Simulation summary

orthorhombic TiSi (Pnma, #62), Zr impurity, rich limits from the elemental reference phases or the onset of spontaneous vacancy formation, neglecting secondary compound phases; optB86b-vdW on r2SCAN geometries (remark: the same calculation in r2SCAN missed its lab check); equilibrium activation energy Q for diffusion via Ti vacancies in the Ti-rich limit, measured from its lowest-energy site: 6.62 eV; equilibrium activation energy for diffusion by the Ti vacancy mechanism, relative to its most stable site (Si-rich limit): 5.07 eV
TiN (Fm-3m), dissolved Bi, rich limits set by the pure elements or spontaneous vacancies, ignoring other compounds; optB86b-vdW on r2SCAN geometries (remark: the same calculation in r2SCAN missed its lab check); equilibrium activation energy Q for diffusion via Ti vacancies in the Ti-rich limit, measured from its lowest-energy site: 5.65 eV; equilibrium activation energy for diffusion by the N vacancy mechanism, relative to its most stable site (Ti-rich limit): 3.90 eV; equilibrium activation energy for diffusion by the Ti vacancy mechanism, relative to its most stable site (N-rich limit): 3.13 eV; equilibrium activation energy Q for diffusion via N vacancies in the N-rich limit, measured from its lowest-energy site: 11.45 eV